La₆Ce₃N₁₀ [C2/m] by GGA-PBEsol -> shear modulus 51 GPa, modulus of elasticity 133 GPa
AlVO₃ [R3̄] by r²SCAN+U+rVV10 -> shear modulus 116 GPa, modulus of elasticity 300 GPa
KSr₇Al₄Nb₄O₂₄ [P4̄3m] by r2SCAN meta-GGA -> shear modulus 111 GPa, modulus of elasticity 276 GPa
Ba₂Mg₁₄Pt₈Cu₂₁ [R3̄m] by r2SCAN meta-GGA -> shear modulus 31 GPa, modulus of elasticity 81 GPa
PtZn₁₅Sn₈Si₈P₃₂ [P4̄] by r2SCAN meta-GGA -> shear modulus 49 GPa, modulus of elasticity 123 GPa
AgAlP2S6 [C2] by r2SCAN meta-GGA -> shear modulus 15 GPa, modulus of elasticity 38 GPa
Sc₅Zr₂WN₈ [C2/m] by r2SCAN meta-GGA -> shear modulus 178 GPa, modulus of elasticity 430 GPa
Zr13Nb3N16 [P-6m2] by r2SCAN meta-GGA -> shear modulus 168 GPa, modulus of elasticity 417 GPa